Computed values

the first intermediate in the aqueous cleavage of the Ta-O bond of TaO(OH)2-OTaO(OH)2 (a cluster model of Ta2O5) by NH2OH (by its O) (3 further explicit waters, etchant at 1 mol/L, a path on which the metal first binds the new group; at this point: with the bond whole and a new group other than water on the metal) was studied in ωB97M-V/SMD//B3LYP-D4, where its WBI of the Ta–O bond to the leaving group equals 0.74.